Simulation summary

| crystal | symmetry | case | functional | remark | result |
|---|---|---|---|---|---|
| 4H-silicon carbide | P6_3mc | Zn-on-Si substitution (Zn_Si), 4H, hexagonal silicon site, -2 charge state, electron-phonon scattering neglected, isotropic average | HSE06 (partly with r2SCAN force constants) + T-matrix and Boltzmann transport | the same calculation in r2SCAN missed its lab check on dopants that give free carriers; the defect's scattering is probably a little low; from a small supercell, whose images affect the defect strongly | defect density required to reduce the lattice thermal conductivity by 10% at 300 K 2.7e+18 cm⁻³; defect density required to reduce the lattice thermal conductivity by 50% at 300 K 7.2e+19 cm⁻³ |
| polar Pca2_1 Hf0.5Zr0.5O2(001) slab between the (110) faces of two tungsten electrodes shorted together | - | 8 cation planes thick, ordered alloy, bcc W strained to fit the film, abrupt single-domain model, polarization counted from cubic fluorite, with 1/2 O removed and 1/2 N added for each outermost cation at its top interface, polarized away from the top interface | r2SCAN+rVV10 | not checked against measurements | zero-field surface-normal polarization of the local structure at mid-thickness (cubic fluorite taken as P = 0) 58.5 μC/cm2; mid-film electric displacement 59.1 μC/cm2; mid-film ε⊥ (vs. bulk clamped to the film's in-plane lattice) -0.3 %; bulk value of the average out-of-plane cation–anion polar shift 0.29 Å |
| amorphous In-Ga-Zn-O (In:Ga:Zn = 4:2:3) | - | nearest metal to an H on metal at an O vacancy holding one H (charge +1) | r²SCAN | such values missed their lab check; a learned potential made the glass; some sites include a lasting rearrangement of the glass | magnitude of the strongest ⁷¹Ga NMR quadrupolar coupling C_Q among 7 such Ga sites 27.0 MHz; site-to-site variation (1σ) in the magnitude of the ⁷¹Ga nuclear quadrupole coupling constant C_Q among 7 gallium sites 6.4 MHz |
| Ta impurity at the Σ9 (114)[1-10] symmetric tilt grain boundary in body-centered cubic Mo | - | area per solute atom of 0.84 nm² | r²SCAN | not checked against measurements | surface segregation energy from a substitutional site in bulk Mo, solute at its most stable site on either fracture surface (negative if bound) 0.05 eV |